compound & space group & theory & result \\
\hline
(331)-oriented AgAsO$_3$ surface & F$\bar{4}$3m & DFT (r2SCAN) & surface energy 0.83 J/m² \\
K$_2$Pb$_2$Te$_3$ & I2$_1$3 & r2SCAN+rVV10 & magnetic moment 0.00 μB per atom \\